According to r2SCAN+rVV10, amorphous Si75Ca25 oxynitride with 18% N (remark: a learned potential made the glass) has a high-frequency dielectric constant ε∞ of 2.71 and an ε(0) of 7.85.

According to r2SCAN+rVV10, amorphous As38Ge13Se49 (remark: a learned potential made the glass) has a high-frequency dielectric constant ε∞ of 8.39 and an ε(0) of 12.2.

At the r2SCAN+rVV10 level, amorphous 69.4HfO2-15.6La2O3-15SiO2 (mol%) (remark: a learned potential made the glass) shows a high-frequency dielectric constant ε∞ of 3.99 and an ε(0) of 18.7.

At the r2SCAN+rVV10 level, amorphous Nb39La37Ti24 oxide (remark: a learned potential made the glass) shows a high-frequency dielectric constant ε∞ of 4.55 and an ε(0) of 25.9.

According to r2SCAN+rVV10, amorphous Si0.65Al0.23Ba0.12O1.306N0.306 (remark: a learned potential made the glass) has a high-frequency dielectric constant ε∞ of 2.74 and an ε(0) of 7.62.

At the r2SCAN+rVV10 level, amorphous 58.2ZnO-22.7Ga2O3-19.1In2O3 (mol%) (remark: a learned potential made the glass) shows a high-frequency dielectric constant ε∞ of 4.04 and an ε(0) of 14.6.

According to r2SCAN+rVV10, amorphous Ge38Sb19Se43 (remark: a learned potential made the glass) has a high-frequency dielectric constant ε∞ of 13.5 and an ε(0) of 22.7.

According to r2SCAN+rVV10, amorphous Ge16As9P7Se68 (remark: a learned potential made the glass) has a high-frequency dielectric constant ε∞ of 6.95 and an ε(0) of 10.1.

At the r2SCAN+rVV10 level, amorphous Si56N15H29 (ρ = 2.368 g/cm³) (remark: a learned potential made the glass) shows a high-frequency dielectric constant ε∞ of 11.7 and an ε(0) of 15.9.

At the r2SCAN+rVV10 level, amorphous 59.4SnO2-21.2In2O3-19.4GeO2 (mol%) (remark: a learned potential made the glass) shows a high-frequency dielectric constant ε∞ of 4.22 and an ε(0) of 14.3.

According to r2SCAN+rVV10, amorphous Si55La30Ti10B5 oxide (remark: a learned potential made the glass) has a high-frequency dielectric constant ε∞ of 3.04 and an ε(0) of 10.9.

According to r2SCAN+rVV10, amorphous Ti61La39 oxide (remark: a learned potential made the glass) has a high-frequency dielectric constant ε∞ of 4.78 and an ε(0) of 28.7.

At the r2SCAN+rVV10 level, amorphous Al0.53Hf0.47O0.832N0.602 (remark: a learned potential made the glass) shows a high-frequency dielectric constant ε∞ of 4.63 and an ε(0) of 17.8.

According to r2SCAN+rVV10, amorphous Si70P30 oxide (remark: a learned potential made the glass) has a high-frequency dielectric constant ε∞ of 2.26 and an ε(0) of 4.32.

At the r2SCAN+rVV10 level, amorphous Zr78Ta22 oxide (remark: a learned potential made the glass) shows a high-frequency dielectric constant ε∞ of 4.69 and an ε(0) of 23.9.

According to r2SCAN+rVV10, amorphous 95SiO2-5GeO2 (mol%) (remark: a learned potential made the glass; the cells have voids) has a high-frequency dielectric constant ε∞ of 2.13 and an ε(0) of 3.72.